Cr-doped Σ5 (001) twist grain boundary in fcc Rh (solute on the roomiest Rh site, 0.72 nm² of boundary per solute atom) was studied in r²SCAN (remark: this method missed its lab check), where its solute segregation energy, referenced to a substitutional site in bulk Rh (negative values favour segregation) equals 0.10 eV.